Q: What does DFT (r2SCAN) give for Y2SiI in No. 164?
A: The density ρ is 4.70 g/cm^3, the energy of cohesion is 4.50 eV per atom and the electronic DOS g(EF) is 0.545 per eV per atom.